Calculated properties

clean InP(110), reaction Sb (adatom) + P (top layer) → Sb (top layer) + P (adatom) (incorporation of an adatom), 1.47 nm² cell by r²SCAN+rVV10 -> mean length of the Sb atom's bonds to the host (as an adatom) 2.93 Å
step in which adsorbed MoO(C2H5)Cl3 and adsorbed H react to give adsorbed MoOCl3 and adsorbed C2H6 on Mo(110) by r²SCAN+rVV10//rev-vdW-DF2 (remark: this method puts whole depositions too far uphill) -> reaction energy (each species adsorbed separately) -0.47 eV
surface reaction CH3C(C)CH_ads → CH3C(C)C_ads + H_ads on single-crystal Rh(111) by r²SCAN+rVV10//rev-vdW-DF2 (remark: the same calculation in rev-vdW-DF2 missed its lab check; the slab's lower magnetic state isn't used) -> activation barrier from the adsorbed reactant 0.72 eV
the gas-phase dissociation Rh(MeCp)(C2H4) → Rh(C2H4) + MeCp by ωB97M-V//ωB97X-D3(BJ) (remark: not checked against measurements) -> bond dissociation energy at 0 K 3.13 eV
ZnF2 adsorbed on Ir(111) by rev-vdW-DF2 (remark: this method missed its lab check) -> adsorption energy (negative if bound) -1.35 eV, formation energy (against Zn(s), HF(g) and H2(g)) -0.93 eV
H2 on Ru(0001) precovered with 1.9 ethylbenzene molecules per nm², 1.59 nm² cell, PhEt: ethylbenzene by r²SCAN+rVV10//rev-vdW-DF2 (remark: the same calculation in rev-vdW-DF2 missed its lab check on clean surfaces; an adsorbed state may be short-lived) -> adsorption energy (negative if bound) -0.58 eV
baddeleyite (ZrO2), F_i–Si_Zr, most stable configuration of each charge state by r2SCAN meta-GGA (remark: not checked against measurements) -> relaxation volume (charge -1, Fermi level at the valence band top) 18.2 Å³, relaxation volume (charge -1, Fermi level at the conduction band bottom) 18.1 Å³, slope of the formation energy with tensile biaxial strain in the (001) plane (charge -1, Fermi level at the valence band top) -131 meV/%, slope of the formation energy with tensile strain under uniaxial stress along [100] (charge -1, Fermi level at the valence band top) -131 meV/%
Cu2O(100) with bridging OH at an areal density of 5.6/nm², standing in for copper's native oxide, MoOCl4 adsorbed, 1.43 nm² surface unit cell, gas-phase pressure of 10 Pa by transition-state theory on rev-vdW-DF2//r²SCAN+rVV10 (remark: not checked against measurements; an electron probably moves on adsorption) -> log10 of the equilibrium fractional coverage by the intact molecule, ignoring reactions (250 °C) 0.0